splitting of CH$_3$C(CH)(O)O* into co-products CH$_3$C(O)O* and CH* on the (10$\bar{1}$1) face of ruthenium by rev-vdW-DF2 => transition-state C–C bond length for the bond being broken 1.90 angstrom, ν$_{imag}$ of the transition state (magnitude, slab frozen) 439 cm-1, transition-state net Bader charge of the adsorbate -1.25 e, zero-point energy correction to the forward activation energy -0.05 eV
elementary step C$_2$H$_2$_ad → 2 CH_ad on Rh(111) with a B precoverage of 23.8 × 10¹⁴ atoms/cm², 1.01 nm² cell by rev-vdW-DF2 (remark: the layer has a lower arrangement that the search missed; the surface itself rearranges; counts from the reactant's rearranged layer; the top may be too high, as its layer is in a higher form than the reactant's) => transition-state C–C bond length for the bond being broken 2.15 angstrom, ν$_{imag}$ of the transition state (magnitude, slab frozen) 211 cm-1, transition-state net Bader charge of the adsorbate -2.26 e, zero-point energy correction to the forward activation energy -0.07 eV